compound & space group & system & theory & remark & result \\
\hline
the reaction Mo(NH2)F6* → Mo(NH)F6* + H* on Mo/N-terminated β-Mo2N(001) & - & - & optB88-vdW//rev-vdW-DF2 & the same calculation in rev-vdW-DF2 missed its lab check & activation barrier relative to the adsorbed reactant 1.28 eV \\
second intermediate in the aqueous cleavage of the Zr-O bond of Zr(OH)3-OSi(OH)3 (a cluster model of a silicate of Zr) by HF & - & 3 further explicit waters, etchant at 1 mol/L, a path on which the metal first binds the new group; at this point: with the bond whole and a new group other than water on the metal & B3LYP-D4/C-PCM & - & Zr–O(leaving group) distance 2.376 angstrom; zirconium–fluorine distance in the new bond 1.984 angstrom; ∠(new ligand–central atom–leaving group) 83 ° \\
zircon-type ZrSiO$_4$ & - & Zr-site Ir (Ir$_\text{Zr}$) & HSE06 & - & nearest-neighbour distance d$_{NN}$ of Ir (neighbour: O), charge +2 1.94 angstrom; iridium displacement from the lattice site in the +2 charge state 0.24 angstrom; nearest-neighbour distance d$_{NN}$ of Ir (neighbour: O), charge +1 2.00 angstrom; iridium displacement from the lattice site in the +1 charge state 0.24 angstrom; nearest-neighbour distance d$_{NN}$ of Ir (neighbour: O), charge 0 1.97 angstrom; iridium displacement from the lattice site in the 0 charge state 0.49 angstrom \\
o-ZrO$_2$ (Pca21) with Ce on 12.5% of cation sites in a clustered arrangement & - & stress-free, Zr28Ce4O64 cell, uniform polarization reversal through the tetragonal structure & PBEsol & not checked against measurements & ΔE$_{sw}$ (switching barrier) 19.5 meV per formula unit; energy difference between the reversed and initial states at fixed dopant positions 0.0 meV per formula unit; c-axis spontaneous polarization, half the polarization change on switching 47.3 μC/cm2 \\
gas-phase reaction Hf(NHEt)(NMe2)3 → Hf(NH2)(NMe2)3 + C2H4 & - & - & transition-state theory on ωB97M(2)//PBE0-D3(BJ) & not checked against measurements & log10 k$_{uni}$ (s⁻¹) in the high-pressure limit at 200 °C -17.8; log10 k$_{uni}$ (s⁻¹) in the high-pressure limit at 300 °C -12.4; log10 k$_{uni}$ (s⁻¹) in the high-pressure limit at 400 °C -8.5 \\
bare Ru(0001) & - & (cyclopentadienyl)tris(dimethylamido)hafnium adsorbed on a full inhibitor layer of ethanol (bound by EtOH → C2H5O* + ½ H2; 5.7 per nm²), less one molecule per cell,, 1.57 nm² cell & r²SCAN+rVV10 & not checked against measurements & adsorption energy of the intact molecule, negative when bound -0.70 eV \\
densified amorphous SiO2 & - & one Ar atom, at one cell's lowest site, centred 2.99 Å from the nearest atom of the undisturbed glass, closest contact Ar to O 3.03 Å & PBE0-D3(BJ) on r²SCAN+rVV10 geometries & not checked against measurements; the glass is a bond-switching model & incorporation energy E$_{inc}$ (free-gas reference, negative means bound) -0.08 eV \\
amorphous In-Ga-Zn-O (In:Ga:Zn = 1:1:2) & - & O atom (neighbours Ga at 1.84 Å (which has 5 O), Zn at 1.96 Å (4 O), In at 2.09 Å (6 O)), defect-free, quenched sample 1 & r²SCAN ΔSCF & not checked against measurements; a learned potential made the glass & oxygen 1s core-level binding energy minus its mean value in the film without defects -0.27 eV \\
substrate-free HfO$_2$ film with a thickness of 6 cation layers, cut parallel to the (001) plane of the polar Pca21 crystal & - & polar axis c, with 2 HCl taken up on each face per 26 Å² cell, faces named by its polarization as cut & PBEsol on r²SCAN+rVV10 geometries & not checked against measurements; the film left that phase as it relaxed, and what it became depends on the search; rough, as the bare film leaves this phase & total-energy change on adsorption per HCl added to the pristine slab (negative if stabilizing) -1.341 eV \\
wurtzite CdSe & P63mc & interstitial Ni & HSE06 & - & nearest-neighbour distance d$_{NN}$ of Ni (neighbour: Se), charge +2 2.38 angstrom; nearest-neighbour distance d$_{NN}$ of Ni (neighbour: Se), charge +1 2.34 angstrom \\
dissociation of Ta(NH$_2$)Br$_3$* into Ta(NH$_2$)Br$_2$* and Br* on N-terminated ε-TaN(10$\bar{1}$1) & - & - & r²SCAN+rVV10//rev-vdW-DF2 & this method puts whole depositions too far uphill & ΔE$_{rxn}$ (species adsorbed separately) -0.69 eV \\
amorphous In-Ga-Zn-O (In:Ga:Zn = 2:1:1) & - & Ga atom (bonded to 5 O; to 4 O without the defect; 3.65 Å from the defect) at an O vacancy holding one H (charge +1; as H on metal; the missing O was bonded to 1 In, 1 Ga and 2 Zn; nearest metals In at 1.9 Å, Zn at 2.0 Å, Zn at 2.1 Å, Ga at 2.2 Å and Ga at 3.6 Å) & LAK on r²SCAN geometries & such values missed their lab check; a learned potential made the glass & ⁷¹Ga quadrupole coupling C_Q (eQV_zz/h) -9.3 MHz \\
added hydrogen atom in amorphous TaN & - & mean over cells, without zero-point energy & RPBE on rescaled r²SCAN geometries & not checked against measurements; a learned potential made the glass & solution energy per atom at the most stable site relative to H$_2$ gas -0.17 eV \\
a free-standing (112) film of 6 cation layers cut from anatase (I41/amd) TiO2 & - & with 1 HF taken up on each face per 29 Å² cell & r²SCAN on r²SCAN+rVV10 geometries & not checked against measurements; these methods wrongly put other TiO2 phases below rutile & energy relative to bulk rutile (P42/mnm) and isolated HF at 0 K -11.8 meV per cation; bulk energy of the corresponding polymorph with respect to rutile (P42/mnm) -42.5 meV per cation \\
otherwise H-terminated Si(001)-(2×1) & - & reaction Si3H8(g) → Si2H5* + SiH3* (dissociative adsorption) at neighbouring atoms of two dimers in one row (bare Ge and bare Ge), 2.36 nm² cell & rev-vdW-DF2//r²SCAN+rVV10 & not checked against measurements & precursor-state adsorption energy before reaction (negative = bound) -0.70 eV; ΔE$_{rxn}$ from the separated reactants to the product -2.28 eV \\
third intermediate in the aqueous cleavage of the Si-N bond of Si(NH2)(OH)2-N(SiH3)2 (a cluster model of silicon nitride) by water (helped by H3PO4) & - & 3 further explicit waters, etchant at 1 mol/L, associative path; at this point: adduct & ωB97M-V/SMD//B3LYP-D4 & - & Wiberg bond order between the central Si and the leaving N 0.41; IAO charge on the central Si atom 1.83 e; IAO charge q(N) of the leaving atom -1.10 e \\
gas-phase reaction ZnH(tBu) → Zn + isobutane & - & - & ωB97M(2)//PBE0-D3(BJ) & not checked against measurements & ΔH_298K for the reaction -55.7 kJ mol⁻¹ \\
splitting of chemisorbed CHNH into adsorbed CNH and a hydrogen adatom on Si-terminated TaSi$_2$(10$\bar{1}$2) & - & - & rev-vdW-DF2 & this method missed its lab check; the surface itself rearranges & activation barrier relative to the adsorbed reactant 1.14 eV \\
K_i in amorphous ZrO$_2$ & - & charge +1, mean over cells & RPA on r²SCAN's orbitals & not checked against measurements; a learned potential made the glass; a lower path may be missing; from 1 of 3 cells & ΔE$_m$ relative to r2SCAN for migration 10 Å from the lowest site -0.13 eV \\
the gas-phase ion-pair formation e⁻ + PhPO3H2 → C6H6O2P⁺ (SMILES O=[P](O)c1ccccc1) + OH⁻ + e⁻ & - & parent molecule: phenylphosphonic acid & B2GP-PLYP-D3(BJ)//ωB97X-D3(BJ) & not checked against measurements & reaction threshold energy from thermochemistry at 0 K 10.11 eV \\
InGaZnO$_4$ quenched into the amorphous state at 3 K ps⁻¹ & - & In atom (bonded to 5 O at 2.07 to 2.26 Å), defect-free, quenched sample 8 & r²SCAN with semicore states & such values missed their lab check, which had only other elements; a learned potential made the glass; the sign means little, as η is near 1 & C_Q (e²qQ/h) of ¹¹⁵In -172 MHz \\
YAG (YAG) & - & interstitial W (W$_\text{i}$) & HSE06 & - & nearest-neighbour distance d$_{NN}$ of W (neighbour: O), charge +6 1.79 angstrom; nearest-neighbour distance d$_{NN}$ of W (neighbour: O), charge +5 1.84 angstrom; nearest-neighbour distance d$_{NN}$ of W (neighbour: O), charge +4 1.89 angstrom; nearest-neighbour distance d$_{NN}$ of W (neighbour: O), charge +3 2.00 angstrom; nearest-neighbour distance d$_{NN}$ of W (neighbour: O), charge +2 1.99 angstrom; nearest-neighbour distance d$_{NN}$ of W (neighbour: O), charge 0 2.15 angstrom \\
vitreous Zn$_2$SiO$_4$ & - & reaction Zn-O + H2O → Zn-OH + H-O of one molecule with one Zn-O bond, at one 2.07 Å bond picked as typical, with the attacked Zn bonded to 5 O, and the leaving O to 1 Si and 3 Zn at angles of 96°, 117° and 121° to the bond, with the molecule beside it, before it reacts & r²SCAN+rVV10 & a learned potential made the glass; other bonds change too & d(Zn–O) between the attacked and leaving atoms 3.42 angstrom; distance between the attacked Zn and the O of the molecule 2.04 angstrom; distance between the attacking molecule's oxygen and the transferring hydrogen 1.02 angstrom; separation between the departing oxygen and the hydrogen being transferred 1.46 angstrom \\
3-layer WS$_2$ with AbA BcB AbA stacking & - & sites lettered from the bottom, anions in capitals, in an applied vertical field D/ε0, positive upward, atoms held fixed, steps are vacuum above minus below, without the applied field's own drop & r²SCAN+rVV10 & not checked against measurements & electrostatic potential step Δφ at -2 V/nm -3059.1 mV; electrostatic potential step Δφ at -1 V/nm -1529.4 mV; electrostatic potential step Δφ at -0.4 V/nm -611.8 mV; electrostatic potential step Δφ at 0 V/nm 0.0 mV; electrostatic potential step Δφ at 0.4 V/nm 611.8 mV; electrostatic potential step Δφ at 1 V/nm 1529.4 mV \\